Calculations on wurtzite-type GaN with zinc substituted on 25% and tin on 25% of the cation sites (stress-free, one quasi-random Ga24Zn12Sn12N48 cell, uniform polarization reversal through the layered hexagonal structure) with HSE06 on r2SCAN+rVV10 geometries (remark: not checked against measurements) yield a ferroelectric switching energy barrier of 354.4 meV per formula unit.
Calculations on polar orthorhombic HfO<sub>2</sub> (space group Pca2_1) with 3.12% of the cations replaced by Y and 1.56% of the anions replaced by H (stress-free, one quasi-random Hf31YO63H cell, lowest unconstrained path found for polarization reversal in 32 formula units) with r2SCAN+rVV10 (remark: not checked against measurements) yield a ferroelectric switching energy barrier of 61.5 meV per formula unit.
With LDA, we obtain for polar orthorhombic (Pca21) ZrO2 with Se on 1.56% of the anion sites (stress-free, Zr32O63Se cell, uniform polarization reversal with the polar and spacer layers swapping roles) (remark: not checked against measurements) a ferroelectric switching energy barrier of 54.2 meV per formula unit, an energy of the switched state relative to the initial state, with the dopant sites unchanged of 27.7 meV per formula unit and a half of the polarisation reversal 2P_s along the c-axis of 54.9 μC/cm2.
Calculations on wurtzite GaN with Mg on 16.7% of the cation sites and Si on 16.7% of the cation sites ((0001) film at -2% biaxial strain, one quasi-random Ga32Mg8Si8N48 cell, lowest unconstrained path found for polarization reversal in 48 formula units) with LDA (remark: not checked against measurements) yield a ferroelectric switching energy barrier of 113.2 meV per formula unit.
With PBEsol, we obtain for polar orthorhombic (Pca21) ZrO<sub>2</sub> with Be on 3.12% of the cation sites and compensating vacancies on 1.56% of the O sites ((001) film at -2% biaxial strain, one quasi-random Zr31BeO63 cell, uniform polarization reversal through the tetragonal structure) (remark: not checked against measurements) a ferroelectric switching energy barrier of 18.1 meV per formula unit, an energy of the switched state relative to the initial state, with the dopant sites unchanged of 3.4 meV per formula unit and a half of the polarisation reversal 2P_s along the c-axis of 54.6 μC/cm2.
With r2SCAN, we obtain for the polar Pca2₁ phase of Hf<sub>0.5</sub>Zr<sub>0.5</sub>O<sub>2</sub> with 6.25 cat.% Mg and 6.25 cat.% W (stress-free, one quasi-random Hf14Zr14Mg2W2O64 cell, lowest unconstrained path found for polarization reversal in 32 formula units) (remark: not checked against measurements) a ferroelectric switching energy barrier of 29.1 meV per formula unit.
With HSE06 on r2SCAN+rVV10 geometries, we obtain for wurtzite-type AlN with magnesium substituted on 16.7% and titanium on 16.7% of the cation sites ((0001) film at +1% biaxial strain, one quasi-random Al32Mg8Ti8N48 cell, lowest unconstrained path found for polarization reversal in 48 formula units) (remark: not checked against measurements) a ferroelectric switching energy barrier of 61.5 meV per formula unit.
Calculations on wurtzite GaN with Sr on 4.17% of the cation sites and Ti on 4.17% of the cation sites (stress-free, one quasi-random Ga44Sr2Ti2N48 cell, lowest unconstrained path found for polarization reversal in 48 formula units) with r2SCAN+rVV10 (remark: not checked against measurements) yield a ferroelectric switching energy barrier of 104.5 meV per formula unit.
Calculations on polar orthorhombic (Pca21) Hf<sub>0.5</sub>Zr<sub>0.5</sub>O<sub>2</sub> with Gd on 6.25% of the cation sites and compensating vacancies on 1.56% of the O sites ((001) film at +2% biaxial strain, one quasi-random Hf15Zr15Gd2O63 cell, lowest unconstrained path found for polarization reversal in 32 formula units) with r2SCAN (remark: not checked against measurements; the path passes a structure below both polar states; may be too low; its saddle is one of uniform reversal) yield a ferroelectric switching energy barrier of 8.5 meV per formula unit.
With PBEsol, we obtain for wurtzite-type ZnO with lithium substituted on 25% and indium on 25% of the cation sites (stress-free, one quasi-random Zn24Li12In12O48 cell, lowest unconstrained path found for polarization reversal in 48 formula units) (remark: not checked against measurements) a ferroelectric switching energy barrier of 26.2 meV per formula unit.
Calculations on polar orthorhombic HfO<sub>2</sub> (space group Pca2_1) with 6.25% of the cations replaced by Gd and 3.12% of the anions replaced by F (stress-free, one quasi-random Hf30Gd2O62F2 cell, uniform polarization reversal with the polar and spacer layers swapping roles) with r2SCAN+rVV10 (remark: not checked against measurements; another path to the same state is lower) yield a ferroelectric switching energy barrier of 94.8 meV per formula unit.
Calculations on wurtzite-structure BeO (stress-free, lowest unconstrained path found for polarization reversal in 48 formula units) with LDA (remark: not checked against measurements) yield a ferroelectric switching energy barrier of 66.2 meV per formula unit.